Calculated properties

Crystal & System & Functional & Remark & Log10 of the rate constant of the reaction from the adsorbed state in s⁻¹ (250 °C) \\
\hline
amorphous HfO2 with 6.7 OH per nm² & reaction O-H* + Hf(NMe2)4 → O-Hf(NMe2)3* + HNMe2 (Hf(NMe2)4 = tetrakis(dimethylamido)hafnium) at a full inhibitor layer of dichlorodimethylsilane (bound by SiMe2Cl2 + H* → SiC2H6Cl* + HCl; 3.3 per nm²), 1.19 nm² cell, gas at 10 Pa & transition-state theory on rev-vdW-DF2//r²SCAN+rVV10 & not checked against measurements; one patch of a glass that a learned potential made; with estimated vibrations & -11.5 \\